Task: estimate the r²SCAN+rVV10//rev-vdW-DF2 result for solid Ga2(dmae)2Cl4 (molecular crystal in the P21/c structure, primitive cell of 2 formula units) (remark: the same calculation in rev-vdW-DF2 missed its lab check on differences between like compounds; melting and decomposition are ignored).
Answer: log10 of the vapor pressure in Pa at 25 °C -9.0, log10 of the vapor pressure in Pa at 175 °C -0.5, log10 of the vapor pressure in Pa at 225 °C 1.2, log10 of the vapor pressure in Pa at 275 °C 2.6 and solid–vapour equilibrium temperature at 1 Torr 531 K

Task: estimate the LAK on r²SCAN geometries result for an In atom (neighbours O at 2.15, 2.15, 2.20, 2.21, 2.28 and 2.32 Å; nearest metal Zn at 3.11 Å; 3.64 Å from the defect) at interstitial H (charge 0; as H on metal; nearest metals Zn at 1.7 Å, In at 2.1 Å, Zn at 2.4 Å, Zn at 2.9 Å and In at 3.0 Å) in amorphous In-Zn mixed oxide with a molar In-to-Zn ratio of 1:1 (remark: a learned potential made the glass; the structure isn't a minimum in HSE06; this form is never the stable one in HSE06).
Answer: integrated s spin density within the atom's PAW sphere -0.001 electrons, p component of the local spin magnetization in the PAW sphere -0.001 electrons and d contribution to the atomic spin moment inside the PAW sphere 0.000 electrons